First-principles data

formula; space group; observed; method; remark; result
scandium hafnium titanium nitride (ScHf2TiN5); Cm, No. 8; -; DFT-r2SCAN; -; "density ρ 7.53 g/cm³; crystal binding energy relative to isolated atoms 6.91 eV atom⁻¹"
half-Heusler TbNiSb; F-43m; -; DFT-HSE06; 4f levels left out; calculated lowest direct bandgap 1.55 eV
Sr2Ni5O10Br2; P-1, No. 2; -; r2SCAN+rVV10; -; calculated lowest direct bandgap 0.70 eV
nickel tantalum oxide (Ni2Ta4O11); P1, No. 1; -; DFT-PBE; -; volume per atom 13 A^3/atom
manganese titanium chloride (MnTiCl4); Imma, No. 74; -; r2SCAN+U; -; heat of formation -1.7 eV atom⁻¹
RaI2; Pnma; -; r2SCAN+rVV10; -; heat of formation -2.1 eV atom⁻¹
lithium iron molybdenum chloride (LiFeMo3Cl12); P312, No. 149; -; r2SCAN+U+rVV10; -; heat of formation -1.3 eV atom⁻¹
LiTlO2; Pmc21; -; r2SCANh; -; volume per atom 13 A^3/atom
Rb2SF6; C2/m, No. 12; -; DFT-r2SCAN; -; "density ρ 3.10 g/cm³; energy relative to competing phases 23 meV per atom; crystal binding energy relative to isolated atoms 3.36 eV atom⁻¹"
MnVO3F3; R3, No. 146; -; DFT-PBEsol; -; total magnetic moment per atom 0.0 μB per atom
Eu(PF6)F; R3, No. 146; -; r2SCAN+rVV10; -; "density ρ 4.80 g/cm³; energy relative to competing phases 113 meV per atom; crystal binding energy relative to isolated atoms 4.59 eV atom⁻¹"
manganese scandium titanium oxide (MnScTiO4); C2/c, No. 15; -; r2SCAN+U; -; energy relative to competing phases 22 meV per atom
cesium tin fluoride (Cs2SnF6); Fm-3m, No. 225; -; DFT-PBE; -; "density ρ 3.96 g/cm³; energy relative to competing phases -88 meV per atom; crystal binding energy relative to isolated atoms 4.03 eV atom⁻¹"
I3Cl; P-1; -; r2SCAN+D4; -; total magnetic moment per atom 0.0 μB per atom
Lu2Ge2O7; C2/m; -; DFT-r2SCAN; -; "density ρ 6.76 g/cm³; crystal binding energy relative to isolated atoms 6.11 eV atom⁻¹"
cesium indium tin telluride (CsInSn2Te6); P1, No. 1; -; r2SCAN+rVV10; -; "density ρ 5.29 g/cm³; energy relative to competing phases 6 meV per atom; crystal binding energy relative to isolated atoms 3.02 eV atom⁻¹"
Cs2SnS3; C2/m; -; DFT-r2SCAN; -; heat of formation -1.1 eV atom⁻¹
double perovskite Ba2YSbO6; Fm-3m; -; DFT-PBE; -; "density ρ 6.28 g/cm³; energy relative to competing phases -98 meV per atom; crystal binding energy relative to isolated atoms 5.60 eV atom⁻¹"
thallium niobium oxide (TlNbO3); R-3, No. 148; -; DFT-r2SCAN; -; "density ρ 6.53 g/cm³; energy relative to competing phases -30 meV per atom; crystal binding energy relative to isolated atoms 5.73 eV atom⁻¹"
K6AsI3; R-3, No. 148; -; DFT-PBE; -; heat of formation -1.0 eV atom⁻¹
iron vanadium molybdenum oxide (FeVMoO7); R3, No. 146; -; PET-OMat, quasi-harmonic to first order (on a structure that the potential relaxed and DFT didn't); -; "orientationally averaged coefficient of linear thermal expansion α at room temperature from a machine-learned interatomic potential 7.3 ppm/K; linear thermal expansivity α averaged over 300–1000 K with a machine-learned force field 8.7 ppm/K; mean Grüneisen constant at room temperature using a machine-learned force field 0.25; α_a(300 K) from a machine-learned interatomic potential 13.9 ppm/K; linear thermal expansion coefficient along the b axis at room temperature from a machine-learned potential 13.9 ppm/K; α_c (300 K, MLIP) -5.9 ppm/K"
lithium bismuth sulfide (Li3BiS3); R3c, No. 161; -; DFT-r2SCAN; -; heat of formation -1.1 eV atom⁻¹
lithium gadolinium tungsten boride (LiGdW2B6); Pm, No. 6; -; DFT-r2SCAN; -; incompressibility 187 GPa
HeFe2F6; Fm-3m, No. 225; -; r2SCAN+U fit to orders, mean field; -; mean-field T_N from exchange constants fitted to magnetic orderings 653 K
barium lead thorium oxide (Ba2PbThO6); Fm-3m, No. 225; -; DFT-r2SCAN; -; volume per atom 17 A^3/atom
LuAl2SbTe6; Pm, No. 6; -; r2SCAN+D3; -; total magnetic moment per atom 0.0 μB per atom
KMoF4; C2/m; -; a study of an altermagnet's splitting in HSE06 (with r2SCAN's k-mesh correction); -; HSE06-calculated average altermagnetic (AM) splitting of opposite-spin bands 0.004 eV
sodium magnesium thorium oxide (Na2MgThO4); P2/m, No. 10; -; DFT-r2SCAN; -; volume per atom 14 A^3/atom
monoclinic NiP2; -; band gap 0.5 eV (monoclinic, polycrystal, thermal gap extrapolated to 0 K, resistivity vs temperature); DFT-HSE06; -; calculated lowest direct bandgap 1.50 eV
Li3CaAsTe; Pmc21, No. 26; -; DFT-r2SCAN; -; total magnetic moment per atom 0.0 μB per atom
As2Te11Cl4; C2, No. 5; -; DFT-HSE06; -; calculated lowest direct bandgap 1.17 eV
ordered KI0.8Br0.2; Immm, No. 71; -; r2SCAN+rVV10; -; volume per atom 41 A^3/atom